Computed values

Task: estimate the harmonic transition-state theory on RPBE//rev-vdW-DF2 result for MoOCl4* → MoCl4* + O* on Mo(110) precovered with 10.7 CO/nm² (in-plane cell area 1.12 nm²) (remark: a pose with a barely broken bond is lower; an adsorbed state may be short-lived; it may split as it lands; the layer rearranges into a higher form than its reference, and a lower one may exist; only an estimate, as no saddle converged; the reactant is unbound in this method, so this means little).
Answer: base-10 logarithm of the forward reaction rate constant in s⁻¹ at 200 °C -15.9, base-10 logarithm of the forward reaction rate constant in s⁻¹ at 300 °C -11.3 and base-10 logarithm of the forward reaction rate constant in s⁻¹ at 400 °C -8.1

Q: What does harmonic transition-state theory on RPBE//rev-vdW-DF2 give for CHC(O)CHC(CH)O(ads) → CHC(O)CC(CH)O(ads) + H(ads) on the Ir(100) surface (remark: the barrier may be far too high, as the top wasn't joined to the reactant; no saddle, as the path falls straight to the products)?
A: The base-10 logarithm of the forward reaction rate constant in s⁻¹ at 200 °C is 13.0, the base-10 logarithm of the forward reaction rate constant in s⁻¹ at 300 °C is 13.1, the base-10 logarithm of the forward reaction rate constant in s⁻¹ at 400 °C is 13.1 and the log10 of the reverse rate coefficient in s⁻¹ per surface site at 300 °C, for unit coverages of the reacting species is 4.0.

Q: What does harmonic transition-state theory on RPBE//rev-vdW-DF2 give for the reaction Rh(EtCp)(chd)* + O* → Rh(cyclo[C(CHCH3)CHCHCHCH])(chd)* + OH* on Rh(100) (chd: 1,3-cyclohexadiene)?
A: The log₁₀(k1/s⁻¹), forward step, per site with θ = 1 for each adsorbed reactant, T = 200 °C is 5.4, the log₁₀(k1/s⁻¹), forward step, per site with θ = 1 for each adsorbed reactant, T = 300 °C is 6.7 and the log₁₀(k1/s⁻¹), forward step, per site with θ = 1 for each adsorbed reactant, T = 400 °C is 7.6.

Task: estimate the harmonic transition-state theory on rev-vdW-DF2 result for the reaction Ru(CH2CHCHCH2)(PhEt)* + O* → Ru(CH2CHCHCH2)* + cyclo[C(CH2CH3)CH(O)CHCHCHCH]* on Ru(10-15) precovered with 5.9 O per nm² (1.69 nm² cell, PhEt: ethylbenzene) (remark: this method missed its lab check on clean surfaces' barriers; the layer rearranges into a higher form than its reference, and a lower one may exist; the search may have missed a lower arrangement of the layer; only an estimate, as no saddle converged; may be too fast, as any rise to the separated fragments isn't counted).
Answer: log₁₀(k1/s⁻¹), forward step, per site with θ = 1 for each adsorbed reactant, T = 200 °C -2.7, log₁₀(k1/s⁻¹), forward step, per site with θ = 1 for each adsorbed reactant, T = 300 °C 0.1 and log₁₀(k1/s⁻¹), forward step, per site with θ = 1 for each adsorbed reactant, T = 400 °C 2.0